| Compound | System | Theory | Remark | Filled Kohn-Sham defect level relative to the conduction band minimum, charge -1 [eV] |
|---|---|---|---|---|
| oxygen vacancy containing a single hydrogen atom, amorphous InGaZnO$_4$, 270 K/ps cooling | averaged over sites | hybrid DFT (HSE06) | a learned potential made the glass; not checked against measurements; leaves out levels buried in the valence band, so may be too shallow; some of its traps are shallow in r2SCAN, and may ionise in a larger cell | -0.88 |